orthorhombic YNbO₄ (yttrium niobate) (space group Cmc2₁) / PBEsol (remark: without LO-TO splitting) / highest zone-center phonon frequency 859 cm-1; vs observed: YNbO4 (M fergusonite (monoclinic), C2/c): highest zone-centre phonon = 815 cm⁻¹ (powder, Raman-active modes only, Raman spectroscopy)
rhombohedral SrZnC₂O₆ (space group R3̄), -0.75% biaxial strain in the (10-10) plane / SevenNet-l3i5+D3(BJ) (machine-learned potential) / volume 11.7 Å³/atom
tetragonal Au₅AgZn (space group P4/mmm) / PBEsol / lowest optical phonon at the zone centre (negative if imaginary) 57.39 cm⁻¹ / resistivity from phonons at 300 K (in the basal plane) 5.889 μΩ cm / resistivity from phonons at 300 K (along c) 7.287 μΩ cm / electron-phonon coupling constant λ 0.302 / electrons' mean free path at 300 K 20.81 nm
hexagonal Sc₂GeC (space group P6₃/mmc) / LDA / calculated band gap 0.00 eV
hexagonal delafossite YCuO₂, -0.5% biaxial strain in the (0001) plane / GW (G0W0@r2SCAN) / calculated smallest direct gap 3.740 eV
Zn2Ga (space group P-3m1) / rSCAN / formation energy 0.06 eV/atom
cubic TiAsH (space group F4̄3m) / MS2 / volume 15.7 Å³/atom
tetragonal Ba₂Bi (space group I4/mmm) / r2SCAN / volume 45.5 Å³/atom